{"compound": "MoVS₂Se₂", "space_group": "P3m1", "method": "LDA", "magnetization M [μ_B/atom]": 0.05}
{"compound": "NiBr₂", "system": "2D sheet, bilayer, 180° twist, Br on top of Br", "method": "LDA", "magnetization M [μ_B/atom]": 0.67}
{"compound": "FeBr2", "system": "sheet, two layers, turned 180°, Br over a deeper Br", "method": "LDA", "magnetization M [μ_B/atom]": 1.33}
{"compound": "FeCo2Ni", "space_group": "P3m1", "method": "r2SCAN", "magnetization M [μ_B/atom]": 1.73}
{"compound": "VS2", "system": "sheet, two layers, turned 180°, S over a hollow", "method": "HSE06", "magnetization M [μ_B/atom]": 0.33}
{"compound": "VTe₂", "system": "2D sheet, 180°-twisted bilayer with Te in the hollow position", "method": "rev-vdW-DF2", "magnetization M [μ_B/atom]": 0.30}
{"compound": "FeI2", "system": "sheet, two layers, parallel, I over Fe", "method": "LDA", "magnetization M [μ_B/atom]": 1.33}
{"compound": "Fe₂CoNiB₄", "space_group": "Pmc2₁", "system": "2/2 superlattice", "method": "PBEsol", "magnetization M [μ_B/atom]": 0.15}
{"compound": "CuCo₂Ge₂", "space_group": "Pmma", "method": "PBE", "magnetization M [μ_B/atom]": 0.11}
{"compound": "MnSnNP", "space_group": "P3m1", "method": "LAK", "magnetization M [μ_B/atom]": 0.73}
{"compound": "Co₂PdPtNi₄", "space_group": "P2/m", "system": "2/2 superlattice", "method": "PBEsol", "magnetization M [μ_B/atom]": 0.85}
{"compound": "rutile VO₂", "method": "LDA", "magnetization M [μ_B/atom]": 0.32}
{"compound": "IrPt₂Cu₃", "space_group": "P3m1", "method": "r2SCAN", "magnetization M [μ_B/atom]": 0.18}
{"compound": "Mn₂S₂TeSe", "space_group": "Pm", "system": "1/1 superlattice", "method": "rev-vdW-DF2", "magnetization M [μ_B/atom]": 0.88}